Simulation summary

Formula  Space group  System  Theory  H···N distance to the nearest acceptor that the N–H bond points toward [Å]  N···N separation in the N–H···N contact with the nearest acceptor that the bond faces [Å]  N-H···N angle to the nearest acceptor that the N-H bond points toward [°]
wurtzite AlN  P63mc  Ca on Al's site next to interstitial H, charge +1, C1 symmetry, atom: the defect's H, with 1 N as neighbours  DFT (r2SCAN)  2.11  2.8  123